* Co (cobalt) (space group P6_3/mmc, no. 194), under a constant hydrostatic tension of 2 GPa, in tension along [0001], other stresses relaxed, stress and strain counted from the hydrostatic state: PBEsol true tensile stress at 1% strain 3.82 GPa, true tensile stress at 2.5% strain 9.23 GPa, true tensile stress at 5% strain 16.9 GPa, true tensile stress at 7.5% strain 23.2 GPa, true tensile stress at 10% strain 28.3 GPa
* Ru (ruthenium) (space group Fm-3m, no. 225), in tension along [211], other stresses relaxed: r2SCAN (remark: past the first instability in r2SCAN) true tensile stress at 7.5% strain 30.4 GPa, true tensile stress at 10% strain 37.2 GPa, true tensile stress at 12.5% strain 42.2 GPa, true tensile stress at 15% strain 45.6 GPa, true tensile stress at 17.5% strain 47.4 GPa, true tensile stress at 19% strain 47.6 GPa